Calculated properties

crystal, space group, system, theory, remark, result, experiment
BaAs₃, "P2₁/c, #14", -, DFT (r2SCAN), doubtful, reciprocal of the direction-averaged inverse hole effective mass 0.963 m0, -
tantalum carbide, "P6̄2m, #189", "(101̄0)-plane biaxial strain: -3%, cell clamped out of plane", MACE-MPA-0 (machine-learned potential), -, total energy per atom referenced to zero strain 47.48 meV atom⁻¹; average in-plane stress (σxx + σyy)/2 (tensile > 0) -22.36 GPa, -
HgZnSeTe, "Pmn2₁, #31", "ε_[100] = +1%, uniaxial", PET-OMAD-S (machine-learned potential), -, cell volume per atom 28 A^3/atom, -
Mg₄Pd₃Cu, "Pmmm, #47", -, DFT-PBEsol, -, calculated band gap 0.0 eV, -
TiRh₄Al₅, "P4/mmm, #123", (001) plane strained biaxially by -1.5%, PET-OMat-S (machine-learned potential), -, total energy per atom referenced to zero strain 5.167 meV atom⁻¹; average in-plane stress (σxx + σyy)/2 (tensile > 0) -3.947 GPa, -
Mg₂Y₃Sn, "P3̄m1, #164", (0001) plane strained biaxially by -2.4%, SevenNet-0 (machine-learned potential), -, cell volume per atom 27 A^3/atom, -
Y₃CoC₄, "C2/m, #12", -, optB86b-vdW, -, electronic density of states near the Fermi level (within about 0.2 eV) 0.285 states/eV per atom, -
Ni5Cu7, P3m1, -, MACE-MPA-0 (machine-learned potential), -, elastic stiffness constant C44 49.37 GPa; Poisson's ratio (Hill) 0.325; longitudinal sound velocity vl (polycrystalline) 5.157 km s⁻¹; vt (polycrystal) 2.624 km s⁻¹; Debye temperature from elastic constants 387.7 K, -
IrPb, "P6₃/mmc, #194", -, DFT-PBEsol, -, bulk modulus K 148 GPa, -
Ti₅Nb, "P6/mmm, #191", -, r2SCAN+rVV10, -, calculated band gap 0.0 eV, -
Ag2AuAl, P4/mmm, -, EAM (force field), doubtful: it relaxed to a cell whose proportions differ from the given one's by over 8%, elastic stiffness constant C44 40.14 GPa; Poisson's ratio (Hill) 0.379; longitudinal sound velocity vl (polycrystalline) 3.820 km s⁻¹; vt (polycrystal) 1.684 km s⁻¹; Debye temperature from elastic constants 221.0 K, -
ZrRuSi, P-62m, +4.5% uniaxial strain along [11-20], hybrid DFT (HSE06), -, calculated band gap 0.0 eV, "unstrained ZrRuSi (Fe2P type, P-62m): band gap 0 eV (a metal, no gap)"
ditungsten nitride, "P3̄1m, #162", -, DFT (LDA), doubtful: it includes the strain energy of another functional's geometry, formation energy per atom -0.3 eV per atom, "W2N (Fm-3m): formation enthalpy -17.2 kcal/mol, or -0.249 eV/atom (298 K)"
Sr₃PbH₂, "Cmcm, #63", -, ωB97X, -, calculated band gap 3.9 eV, -
LaZnGa, "Ima2, #46", -, PET-OMat-S (machine-learned potential), -, minimum optical phonon frequency ω_min at the Γ point (imaginary modes negative) 64.91 cm^-1, -
SiSeS, P2/m, -, hybrid DFT (HSE06), doubtful: it includes the strain energy of another functional's geometry, formation energy per atom -0.2 eV per atom, -